{"compound": "clean 2×1-reconstructed Si(001) surface", "system": "band of the rock of SiH3 bonded to C (the higher in wavenumber of 2 such; 2 modes per cell) at the reacting site after the step SiH4(g) → SiH3* + H* (at the two atoms of one dimer (bare Si and bare C)), lateral cell size 2.4 nm²", "method": "rev-vdW-DF2", "remark": "the product may have lower forms", "harmonic wavenumber (intensity-weighted mean) [cm-1]": 686}
{"compound": "SiO2(101) (α-cristobalite, 4.9 single silanols/nm²)", "system": "band of the twist of CH2 bonded to C and Si (mixed with the rock of CH3 bonded to C; the higher in wavenumber of 2 such; one mode per cell) at the reacting site after the step O-H* + Si(nPr)(OMe)3 → O-Si(nPr)(OMe)2* + MeOH, lateral cell size 1.6 nm²", "method": "DFT (PBEsol)", "remark": "such values missed their lab check in r2SCAN+rVV10; the product may have lower forms", "harmonic wavenumber [cm-1]": 1167}
{"compound": "otherwise H-covered 4H-SiC(0001)", "system": "band of the bend of SiH bonded to three C (2 modes per cell) at the reacting site before the step Cl* + H* → HCl(g) (at two neighbouring top atoms (Si-Cl and Si-H)), 1.0 nm² cell", "method": "DFT (PBEsol)", "remark": "less sure, as it couples to atoms that were held", "harmonic wavenumber (intensity-weighted mean) [cm-1]": 739}
{"compound": "gaseous OsS3⁻", "system": "doublet, anion of: osmium trisulfide", "method": "ωB97X-D3(BJ)", "harmonic wavenumber (mode 1 of 6 in ascending order) [cm-1]": 99, "harmonic wavenumber (mode 2 of 6 in ascending order) [cm-1]": 105, "harmonic wavenumber (mode 3 of 6 in ascending order) [cm-1]": 168, "harmonic wavenumber (mode 4 of 6 in ascending order) [cm-1]": 475, "harmonic wavenumber (mode 5 of 6 in ascending order) [cm-1]": 537, "harmonic wavenumber (mode 6 of 6 in ascending order) [cm-1]": 555}